SnMo₃S₂Se₄Te₂ in No. 156 was studied in r²SCAN+D3(BJ), where its electronic density of states near the Fermi level (within about 0.4 eV) equals 0.201 states/eV per atom.
Cu₂In in No. 62 was studied in LDA, where its electronic density of states near the Fermi level (within about 0.4 eV) equals 0.264 states/eV per atom.